DFT results

r2SCAN+rVV10 run on cation-anion co-doped Hf0.5Zr0.5O2 (Al on 6.25% of metal sites, F on 3.12% of anion sites) in the antipolar orthorhombic Pbca phase, stress-free, one quasi-random Hf15Zr15Al2O62F2 cell finished: ECN(Al) = 5.8, average bond length of Al = 1.955 Å, ECN(Hf) = 6.8, average bond length of Hf = 2.129 Å, ECN(Zr) = 6.8, average bond length of Zr = 2.145 Å
TASK on r2SCAN+rVV10 geometries run on Re-substituted 2H-WSe2 (P63/mmc, 3.12% of W replaced, N_Re = 5.0×10²⁰ cm⁻³), bulk layered crystal, periodic array of neutral dopants, at the undoped r2SCAN+rVV10 lattice, site symmetry mm2, no spin-orbit coupling (remark: not checked against measurements; another form is close in energy, and other methods may prefer it) finished: dopant-induced VB edge shift (host-core reference) = -0.023 eV, Bloch character retained by the valence band edge = 98 %, proportion of the VBM wavefunction residing on Re = 2.6 %, minority-spin VBM minus majority-spin VBM = 0.029 eV, dopant-induced CB edge shift (host-core reference) = -0.023 eV, remaining spectral weight at the bottom of the conduction band = 67 %